EAM (force field) run on ZrTa in R-3m, No. 166 (remark: without LO-TO splitting) finished: highest zone-center phonon frequency = 165 cm⁻¹
Buckingham (force field) run on rutile (TiO2), +1.5% biaxial strain in the (001) plane (remark: without LO-TO splitting) finished: highest zone-center phonon frequency = 827 cm⁻¹ [experiment: unstrained TiO2 (rutile, P42/mnm): highest zone-centre phonon 826 cm⁻¹ (Raman-active B2g mode)]
GFN1-xTB (tight binding) run on GeSi2N4 in Cc, No. 9, -0.5% uniaxial strain along [010] finished: computed band gap = 3.58 eV
rigid-ion Morse (force field) run on Mg3Zn5O8 in Pm, -1% biaxial strain in the (001) plane finished: volume = 12.3 Å³ per atom